Crystal	Space group	Functional	Volume [Å³/atom]
Ti2VC2Si	P63mc	DFT (PBEsol)	11.2